Calculated properties

* gaseous ZnEt(OSiH3), name: ethyl(siloxo)zinc: G0W0@ωB97X-D3(BJ)//ωB97X-D3(BJ) (remark: not checked against measurements) binding energy of occupied level 8 (counted from the highest, with levels of like energy grouped) 13.8 eV, binding energy of occupied level 9 (counted from the highest, with levels of like energy grouped) 14.7 eV, binding energy of occupied level 10 (counted from the highest, with levels of like energy grouped) 15.3 eV, binding energy of occupied level 11 (counted from the highest, with levels of like energy grouped) 16.6 eV, binding energy of occupied level 12 (counted from the highest, with levels of like energy grouped) 17.4 eV, binding energy of occupied level 13 (counted from the highest, with levels of like energy grouped) 18.2 eV
* gaseous Al(allyl), name: (allyl)aluminium: G0W0@ωB97X-D3(BJ)//ωB97X-D3(BJ) (remark: not checked against measurements) binding energy of occupied level 8 (counted from the highest, with levels of like energy grouped) 18.8 eV, binding energy of occupied level 9 (counted from the highest, with levels of like energy grouped) 21.8 eV, binding energy of occupied level 10 (counted from the highest, with levels of like energy grouped) 25.5 eV
* gaseous TeMe(SiH3), name: methyl(silyl)tellurium: G0W0@ωB97X-D3(BJ)//ωB97X-D3(BJ) (remark: not checked against measurements) binding energy of occupied level 8 (counted from the highest, with levels of like energy grouped) 23.1 eV
* gaseous Sn(OMe)2, name: dimethoxotin: G0W0@ωB97X-D3(BJ)//ωB97X-D3(BJ) (remark: not checked against measurements) binding energy of occupied level 8 (counted from the highest, with levels of like energy grouped) 14.9 eV, binding energy of occupied level 9 (counted from the highest, with levels of like energy grouped) 15.4 eV, binding energy of occupied level 10 (counted from the highest, with levels of like energy grouped) 16.6 eV, binding energy of occupied level 11 (counted from the highest, with levels of like energy grouped) 21.7 eV, binding energy of occupied level 12 (counted from the highest, with levels of like energy grouped) 29.8 eV
* gaseous SnMeI3, name: triiodo(methyl)tin: G0W0@ωB97X-D3(BJ)//ωB97X-D3(BJ) (remark: not checked against measurements) binding energy of occupied level 8 (counted from the highest, with levels of like energy grouped) 21.1 eV, binding energy of occupied level 9 (counted from the highest, with levels of like energy grouped) 22.1 eV, binding energy of occupied level 10 (counted from the highest, with levels of like energy grouped) 22.8 eV
* gaseous GaMe2(NiPr2), name: (diisopropylamido)dimethylgallium: G0W0@ωB97X-D3(BJ)//ωB97X-D3(BJ) (remark: not checked against measurements) binding energy of occupied level 8 (counted from the highest, with levels of like energy grouped) 13.7 eV, binding energy of occupied level 9 (counted from the highest, with levels of like energy grouped) 14.0 eV, binding energy of occupied level 10 (counted from the highest, with levels of like energy grouped) 14.6 eV, binding energy of occupied level 11 (counted from the highest, with levels of like energy grouped) 15.4 eV, binding energy of occupied level 12 (counted from the highest, with levels of like energy grouped) 16.3 eV, binding energy of occupied level 13 (counted from the highest, with levels of like energy grouped) 18.0 eV
* gaseous B(NMe2), name: (dimethylamido)boron: G0W0@ωB97X-D3(BJ)//ωB97X-D3(BJ) (remark: not checked against measurements) binding energy of occupied level 8 (counted from the highest, with levels of like energy grouped) 22.0 eV, binding energy of occupied level 9 (counted from the highest, with levels of like energy grouped) 24.1 eV, binding energy of occupied level 10 (counted from the highest, with levels of like energy grouped) 29.1 eV
* gaseous Sn(SH)4, name: tetrakis(sulfanyl)tin: G0W0@ωB97X-D3(BJ)//ωB97X-D3(BJ) (remark: not checked against measurements) binding energy of occupied level 8 (counted from the highest, with levels of like energy grouped) 16.4 eV, binding energy of occupied level 9 (counted from the highest, with levels of like energy grouped) 22.5 eV, binding energy of occupied level 10 (counted from the highest, with levels of like energy grouped) 23.4 eV
* gaseous LiCp, name: (cyclopentadienyl)lithium: G0W0@ωB97X-D3(BJ)//ωB97X-D3(BJ) (remark: not checked against measurements) binding energy of occupied level 8 (counted from the highest, with levels of like energy grouped) 26.1 eV
* gaseous SbH2(SiMe3), name: dihydrido(trimethylsilyl)antimony: G0W0@ωB97X-D3(BJ)//ωB97X-D3(BJ) (remark: not checked against measurements) binding energy of occupied level 8 (counted from the highest, with levels of like energy grouped) 15.4 eV, binding energy of occupied level 9 (counted from the highest, with levels of like energy grouped) 18.0 eV, binding energy of occupied level 10 (counted from the highest, with levels of like energy grouped) 22.2 eV, binding energy of occupied level 11 (counted from the highest, with levels of like energy grouped) 23.1 eV
* gaseous GaMe2(dmae), name: (2-dimethylaminoethoxo)dimethylgallium: G0W0@ωB97X-D3(BJ)//ωB97X-D3(BJ) (remark: not checked against measurements) binding energy of occupied level 8 (counted from the highest, with levels of like energy grouped) 13.4 eV, binding energy of occupied level 9 (counted from the highest, with levels of like energy grouped) 14.1 eV, binding energy of occupied level 10 (counted from the highest, with levels of like energy grouped) 14.4 eV, binding energy of occupied level 11 (counted from the highest, with levels of like energy grouped) 14.8 eV, binding energy of occupied level 12 (counted from the highest, with levels of like energy grouped) 15.4 eV, binding energy of occupied level 13 (counted from the highest, with levels of like energy grouped) 16.5 eV
* gaseous AlCl3(PH3), name: trichloro(phosphine)aluminium: G0W0@ωB97X-D3(BJ)//ωB97X-D3(BJ) (remark: not checked against measurements) binding energy of occupied level 8 (counted from the highest, with levels of like energy grouped) 23.1 eV, binding energy of occupied level 9 (counted from the highest, with levels of like energy grouped) 24.5 eV, binding energy of occupied level 10 (counted from the highest, with levels of like energy grouped) 24.9 eV
* gaseous InMe2(OtBu), name: (tert-butoxo)dimethylindium: G0W0@ωB97X-D3(BJ)//ωB97X-D3(BJ) (remark: not checked against measurements) binding energy of occupied level 8 (counted from the highest, with levels of like energy grouped) 14.1 eV, binding energy of occupied level 9 (counted from the highest, with levels of like energy grouped) 15.1 eV, binding energy of occupied level 10 (counted from the highest, with levels of like energy grouped) 15.4 eV, binding energy of occupied level 11 (counted from the highest, with levels of like energy grouped) 17.8 eV, binding energy of occupied level 12 (counted from the highest, with levels of like energy grouped) 21.7 eV, binding energy of occupied level 13 (counted from the highest, with levels of like energy grouped) 22.1 eV